DFT results

Q: What does RPA@r2SCAN give for monoclinic KNa₅H₄F₂ (space group Cm, monoclinic)?
A: The ΔH_mix relative to K₃H₂F (P-3m1) and Na₃H₂F (P-3m1) is 19.76 meV atom⁻¹.